Computed values

Compound & Symmetry & Case & Method & Remark & Electron affinity [eV] & experiment \\
\hline
MgVO3 & Cmcm & (110) surface, 9.3 Å film & HSE06 & - & 2.24 & - \\
LaZnPO & P4/nmm & (100) surface plane, slab thickness = 12.0 Å & BEEF-vdW & - & 2.87 & - \\
Al2SiS & I-42d & (110) surface plane, slab thickness = 11.7 Å & SCAN+rVV10 & - & 4.43 & - \\
LaTlSeTe & R3m & (11-20) surface plane, slab thickness = 4.5 Å & LDA & - & 3.16 & - \\
NpSeO5 & P2_1/m & ultrathin sheet, 1-layer-thick film & HISS & - & 4.22 & - \\
Sr2SnS3 & C2/c & (001) surface, 11.9 Å film & PBEsol & - & 1.78 & - \\
CuAl2AsSe2 & I-4m2 & (100) surface, 3.9 Å film & r2SCAN & - & 3.68 & - \\
CsClF2 & Pnnm & (010) surface, 7.6 Å film & SCAN+rVV10 & - & 2.62 & - \\
nickel disulfide & - & ultrathin sheet & TASK & - & 4.20 & - \\
rubidium nickel tribromide & P6_3/mmc & (11-20) surface plane, slab thickness = 10.9 Å & HSE06 & not the ground state & 3.74 & - \\
CsYSnCl6 & P312 & (11-20) surface plane, slab thickness = 3.6 Å & PBEsol & - & 3.35 & - \\
chlorargyrite (silver chloride) & - & (001) surface plane, slab thickness = 8.2 Å & r2SCAN & - & 4.06 & AgCl (Fm-3m): electron affinity = 3 eV \\